## Bi<sub>7</sub>K<sub>3</sub>O<sub>9</sub>Se<sub>3</sub> in P6<sub>3</sub>
r²SCAN results
formation enthalpy: -1.21 eV/atom

## O<sub>47</sub>PdSb<sub>32</sub> in P1
r2SCANh results
calculated bandgap: 2.38 eV

## CoRh<sub>2</sub>Zn(102) surface in P4/mmm
r²SCAN results
E<sub>ad</sub> of O using r²SCAN: 0.06 eV

## ScPtP in P-62m, (10-11) surface
r²SCAN results
γ<sub>surf</sub>: 1.30 J m⁻²

## BiNaO<sub>4</sub>Ti in Pbcm
HSE results
calculated bandgap: 3.54 eV

## Bi<sub>2</sub>Fe in I4/mcm
r²SCAN results
formation enthalpy: 0.36 eV/atom

## GdN<sub>2</sub>Sc in R-3m
r²SCAN results
remark: the magnetic order is undecided
maximum magnetic moment on an individual atom: 6.90 μB
saturation magnetization: 1.53 T
absolute DOS spin polarization at E<sub>F</sub>: 100 %
lowest energy among non-FM spin configurations, referenced to FM: 0.8 meV per magnetic atom

## B2SeS in Cm
HSE results
calculated bandgap: 3.45 eV

## NbVO4 in Cmmm
r²SCAN results
average volume per atom: 11.0 Å^3/atom

## CaInNi<sub>4</sub> in F-43m
r²SCAN results
remark: the magnetic order is undecided
net magnetic moment μ: 0.10 μ_B/atom

## Cu<sub>2</sub>O<sub>5</sub>Sc<sub>2</sub>(110) surface in Pna2<sub>1</sub>
the study of adsorption in HSE06+D4 (starting from r2SCAN's structures) results
E<sub>ads</sub> of OH (HSE06+D4): 0.37 eV

## LiTa2Se4 in Pmma
r²SCAN results
remark: with most of the surface rearranged
average surface energy γ<sub>avg</sub> of the Wulff particle: 0.49 J m⁻²
Wulff area fraction of the main facet family: 44 %
flatness of the Wulff construction: 2.74
elongation of the Wulff shape: 1.11
Wulff crystal sphericity: 0.77
formation energy of a 5-nanometer particle: -0.998 eV/atom

## Ni2In2Ge in P-3m1, (10-10) surface, no spin
r²SCAN results
γ<sub>surf</sub>: 0.84 J m⁻²

## Ca<sub>3</sub>CuNi<sub>4</sub>O<sub>15</sub>Sr<sub>3</sub> in R3
r²SCAN results
density ρ: 4.97 g/cm3
formation energy ΔE<sub>cp</sub> relative to the most competing phases: 66 meV/atom
atomisation energy per atom: 4.95 eV/atom

## AgLa<sub>3</sub>Mg<sub>3</sub>Ni<sub>2</sub>(30-31) surface in P-62m, without spin polarization
GGA-PBEsol results
work function Φ: 3.17 eV

## FeTcTi<sub>2</sub>(110) surface in P4/mmm
r²SCAN results
γ<sub>surf</sub>: 2.46 J m⁻²